DFT results

DFT (PBE) predicts that TiCuAl<sub>2</sub> (P4/mmm) has a density of states N(E) averaged over approximately E<sub>F</sub> ± 0.2 eV of 0.546 states/eV per atom and a ⟨v<sub>F</sub>⟩ of 3.761 10⁵ m/s.

DFT (r2SCAN) predicts that Y<sub>2</sub>Ni<sub>2</sub>Ge (Immm) has a density of states N(E) averaged over approximately E<sub>F</sub> ± 0.2 eV of 0.668 states/eV per atom.

PBE+D3(BJ) predicts that a two-dimensional (2D) nanosheet of ordered Hf<sub>0.5</sub>Zr<sub>0.5</sub>STe (Pm) (1-layer-thick film) (remark: doubtful: the k-mesh, or the interpolation on it, may be too coarse) has a density of states N(E) averaged over approximately E<sub>F</sub> ± 0.2 eV of 0.202 states/eV per atom.

WC gives the ordered Hf<sub>0.5</sub>Zr<sub>0.5</sub>N (11-20) surface (P-6m2) (7.9 Å thick film) a density of states N(E) averaged over approximately E<sub>F</sub> ± 0.2 eV of 0.537 states/eV per atom.